{"formula": "Rb3Pm2AcSe6", "sg": "#12", "xc": "r2SCAN+rVV10 shifted to the HSE06 gap", "remark": "4f levels left out", "absorption threshold for vertical transitions at α = 1 μm⁻¹ [eV]": 3.30, "computed optical absorption onset relative to E_g [eV]": 0.42, "absorption threshold for vertical transitions at α = 10 μm⁻¹ [eV]": 3.45, "direct-transition absorption coefficient α(589 nm) [per μm]": 0.00, "ideal PCE at 0.5 μm absorber thickness (direct transitions only) [%]": 2.0}
{"formula": "Bi3GaO6", "sg": "Cmc21", "xc": "r2SCAN shifted to the HSE06 gap + spin-orbit coupling", "absorption threshold for vertical transitions at α = 1 μm⁻¹ [eV]": 3.25, "computed optical absorption onset relative to E_g [eV]": 0.19, "absorption threshold for vertical transitions at α = 10 μm⁻¹ [eV]": 3.45, "direct-transition absorption coefficient α(589 nm) [per μm]": 0.00, "ideal PCE at 0.5 μm absorber thickness (direct transitions only) [%]": 2.4}
{"formula": "Cs3Na2I3Cl2", "sg": "#139", "xc": "r2SCAN+rVV10 shifted to the HSE06 gap", "absorption threshold for vertical transitions at α = 1 μm⁻¹ [eV]": 5.03, "computed optical absorption onset relative to E_g [eV]": 0.29, "absorption threshold for vertical transitions at α = 10 μm⁻¹ [eV]": 5.65, "direct-transition absorption coefficient α(589 nm) [per μm]": 0.00, "ideal PCE at 0.5 μm absorber thickness (direct transitions only) [%]": 0.0}
{"formula": "C14H12F2MnO6", "sg": "P21/c", "xc": "r2SCAN+rVV10 shifted to the HSE06 gap", "absorption threshold for vertical transitions at α = 1 μm⁻¹ [eV]": 3.81, "computed optical absorption onset relative to E_g [eV]": 0.10, "absorption threshold for vertical transitions at α = 10 μm⁻¹ [eV]": 4.08, "direct-transition absorption coefficient α(589 nm) [per μm]": 0.00, "ideal PCE at 0.5 μm absorber thickness (direct transitions only) [%]": 0.3}
{"formula": "monoclinic potassium hexachlorotellurate", "xc": "r2SCAN+rVV10 shifted to the HSE06 gap", "absorption threshold for vertical transitions at α = 1 μm⁻¹ [eV]": 3.64, "computed optical absorption onset relative to E_g [eV]": 0.21, "absorption threshold for vertical transitions at α = 10 μm⁻¹ [eV]": 3.76, "direct-transition absorption coefficient α(589 nm) [per μm]": 0.00, "ideal PCE at 0.5 μm absorber thickness (direct transitions only) [%]": 0.7}
{"formula": "LiTlThCl6", "sg": "P-31c", "xc": "r2SCAN+rVV10 shifted to the HSE06 gap", "absorption threshold for vertical transitions at α = 1 μm⁻¹ [eV]": 5.62, "computed optical absorption onset relative to E_g [eV]": 0.41, "absorption threshold for vertical transitions at α = 10 μm⁻¹ [eV]": 5.87, "direct-transition absorption coefficient α(589 nm) [per μm]": 0.00, "ideal PCE at 0.5 μm absorber thickness (direct transitions only) [%]": 0.0}
{"formula": "K2ScGaBr6", "sg": "#148", "xc": "r2SCAN+rVV10 shifted to the HSE06 gap", "absorption threshold for vertical transitions at α = 1 μm⁻¹ [eV]": 3.40, "computed optical absorption onset relative to E_g [eV]": 0.00, "absorption threshold for vertical transitions at α = 10 μm⁻¹ [eV]": 3.57, "direct-transition absorption coefficient α(589 nm) [per μm]": 0.00, "ideal PCE at 0.5 μm absorber thickness (direct transitions only) [%]": 1.7}
{"formula": "MgMn4Cr2O12", "sg": "#5", "xc": "r2SCAN+U+rVV10 shifted to the HSE06 gap", "absorption threshold for vertical transitions at α = 1 μm⁻¹ [eV]": 2.91, "computed optical absorption onset relative to E_g [eV]": 0.16, "absorption threshold for vertical transitions at α = 10 μm⁻¹ [eV]": 3.04, "direct-transition absorption coefficient α(589 nm) [per μm]": 0.00, "ideal PCE at 0.5 μm absorber thickness (direct transitions only) [%]": 5.3}
{"formula": "K2PbBeBr6", "sg": "#146", "xc": "r2SCAN+rVV10 shifted to the HSE06 gap", "absorption threshold for vertical transitions at α = 1 μm⁻¹ [eV]": 4.74, "computed optical absorption onset relative to E_g [eV]": 0.10, "absorption threshold for vertical transitions at α = 10 μm⁻¹ [eV]": 4.82, "direct-transition absorption coefficient α(589 nm) [per μm]": 0.00, "ideal PCE at 0.5 μm absorber thickness (direct transitions only) [%]": 0.0}
{"formula": "K2B12F12·2H2O", "sg": "#14", "xc": "r2SCAN shifted to the HSE06 gap", "absorption threshold for vertical transitions at α = 1 μm⁻¹ [eV]": 7.97, "computed optical absorption onset relative to E_g [eV]": 3.97, "absorption threshold for vertical transitions at α = 10 μm⁻¹ [eV]": 8.23, "direct-transition absorption coefficient α(589 nm) [per μm]": 0.00, "ideal PCE at 0.5 μm absorber thickness (direct transitions only) [%]": 0.0}
{"formula": "Na2NpF6", "sg": "#5", "xc": "r2SCAN shifted to the HSE06 gap", "absorption threshold for vertical transitions at α = 1 μm⁻¹ [eV]": 4.09, "computed optical absorption onset relative to E_g [eV]": 0.01, "absorption threshold for vertical transitions at α = 10 μm⁻¹ [eV]": 6.55, "direct-transition absorption coefficient α(589 nm) [per μm]": 0.00, "ideal PCE at 0.5 μm absorber thickness (direct transitions only) [%]": 0.0}
{"formula": "K3Na2I3Br2", "sg": "I4/mmm", "xc": "r2SCAN+rVV10 shifted to the HSE06 gap", "absorption threshold for vertical transitions at α = 1 μm⁻¹ [eV]": 4.52, "computed optical absorption onset relative to E_g [eV]": 0.05, "absorption threshold for vertical transitions at α = 10 μm⁻¹ [eV]": 5.81, "direct-transition absorption coefficient α(589 nm) [per μm]": 0.00, "ideal PCE at 0.5 μm absorber thickness (direct transitions only) [%]": 0.0}
{"formula": "CrCmO4Cl", "sg": "C2/m", "xc": "r2SCAN shifted to the HSE06 gap", "absorption threshold for vertical transitions at α = 1 μm⁻¹ [eV]": 2.93, "computed optical absorption onset relative to E_g [eV]": 0.30, "absorption threshold for vertical transitions at α = 10 μm⁻¹ [eV]": 3.34, "direct-transition absorption coefficient α(589 nm) [per μm]": 0.00, "ideal PCE at 0.5 μm absorber thickness (direct transitions only) [%]": 4.6}
{"formula": "KScBr4", "sg": "#15", "xc": "r2SCAN+rVV10 shifted to the HSE06 gap", "absorption threshold for vertical transitions at α = 1 μm⁻¹ [eV]": 4.27, "computed optical absorption onset relative to E_g [eV]": 0.13, "absorption threshold for vertical transitions at α = 10 μm⁻¹ [eV]": 4.53, "direct-transition absorption coefficient α(589 nm) [per μm]": 0.00, "ideal PCE at 0.5 μm absorber thickness (direct transitions only) [%]": 0.0}
{"formula": "C6H6MnN4S2", "sg": "#14", "xc": "r2SCAN+rVV10 shifted to the HSE06 gap", "absorption threshold for vertical transitions at α = 1 μm⁻¹ [eV]": 4.50, "computed optical absorption onset relative to E_g [eV]": 0.03, "absorption threshold for vertical transitions at α = 10 μm⁻¹ [eV]": 4.69, "direct-transition absorption coefficient α(589 nm) [per μm]": 0.00, "ideal PCE at 0.5 μm absorber thickness (direct transitions only) [%]": 0.0}
{"formula": "RbTl2F8", "sg": "#12", "xc": "r2SCAN shifted to the HSE06 gap", "absorption threshold for vertical transitions at α = 1 μm⁻¹ [eV]": 3.23, "computed optical absorption onset relative to E_g [eV]": 0.20, "absorption threshold for vertical transitions at α = 10 μm⁻¹ [eV]": 3.71, "direct-transition absorption coefficient α(589 nm) [per μm]": 0.00, "ideal PCE at 0.5 μm absorber thickness (direct transitions only) [%]": 2.5}